Simulation summary

compound	space group	system	method	remark	result
Hf2Si	I4/mcm	(332) surface	LDA	-	E_surf 2.5 J m-2
(110)-oriented Cr3Si-type trimolybdenum silicide surface	-	-	r²SCAN	-	E_surf 2.8 J m-2
NbPt3	Pmmn	-	r²SCAN+rVV10	-	total magnetic moment per atom 0.0 Bohr magnetons per atom
OsAu8Cs8I15Br8	Cm	-	r²SCAN+rVV10	-	rigidity modulus 5 GPa; E-modulus 14 GPa
Bi2PbBa2	Immm	-	HSE06	-	theoretical energy band gap 0.0 eV
TiSrN2	P4/nmm	-	r²SCANh	-	total magnetic moment per atom 0.0 Bohr magnetons per atom
Os5TaHf4	P4/mmm	-	r²SCAN	-	theoretical energy band gap 0.0 eV
Dy2NiSi2	C2/m	-	r²SCAN+rVV10	4f levels left out	theoretical energy band gap 0.0 eV
(10-11)-oriented Al2Ti5C3 MAX phase surface	-	-	r²SCAN	-	E_surf 2.3 J m-2
(211)-oriented Pt5Rh4 surface	I4/mmm	-	r²SCAN	-	E_surf 2.2 J m-2
Zn6Fe	Fm-3m	-	r²SCAN	-	formation energy from the elements 0.0 eV per atom
YCu2Si2	I4/mmm	-	r²SCAN	-	rms Fermi velocity 7.88 10⁵ m/s; ωp (E ∥ a) 5.02 eV; unscreened plasma frequency along b 5.02 eV; plasma frequency ωp along c 4.89 eV
Ta3GeC2	P6_3/mmc	-	r²SCAN	-	bulk modulus K 251 GPa
Gd7TmGa8O24	Cm	-	r²SCAN	-	rigidity modulus 91 GPa; E-modulus 237 GPa
(10-10)-oriented CrTiC2 surface	P6_3/mmc	-	r²SCAN	-	H2 adsorption energy ΔE_ads in the molecular state from r2SCAN -0.40 eV
chalcopyrite CuAlSe2	I-42d	-	the study of doping limits (r²SCAN, against HSE06's band edges)	-	p-type doping limit above the VBM -0.29 eV; n-type pinning energy below the CBM 1.137 eV